{"formula": "InGaZnO4 (amorphous, quench rate = 3 K/ps)", "case": "O atom (bonded to 2 In and 2 Ga at 1.99 to 2.24 Å), non-defective cell, melt-quench realization 8", "xc": "HSE06 on r²SCAN geometries", "remark": "such values missed their lab check; a learned potential made the glass; the sign means little, as η is near 1", "quadrupole coupling C_Q of ¹⁷O [MHz]": -2.04}